According to HISS, oxygen interstitial close to the amorphous HfO₂/amorphous In₂O₃ interface (2.3 Å into the amorphous In2O3 from interface 2, bonded to 1 In + 1 O at charge +2, bonded to 3 In at charge -2) (remark: one site in one model; the glass itself may hold the carrier; the defect moves or rebonds away from this site; not converged with the cell's size; its depth differs with its charge; the same calculation in HSE06 missed its lab check) has a Fermi level above the amorphous In₂O₃ VBM at which charge states 0 and -2 have equal formation energy of 2.47 eV.